{"formula": "Nb6SnTi2", "sg": "C2/m, monoclinic", "xc": "DFT-r2SCAN", "real part of the dielectric constant at a wavelength of 633 nm": -3.9, "imaginary part of the relative permittivity at 633 nm": 25}